Computed values

We ran rev-vdW-DF2 on the reaction Al(C2H5)(dmap)* → Al(C2H5)* + dmap* on Al-terminated NiAl(100) (dmap: 1-dimethylamino-2-propoxide) and found that its TS Al···O distance (bond cleavage) is 2.77 Å, its modulus of the imaginary harmonic frequency of the transition structure on a rigid slab is 111 cm⁻¹ and its zero-point energy correction to the forward activation energy is -0.03 eV.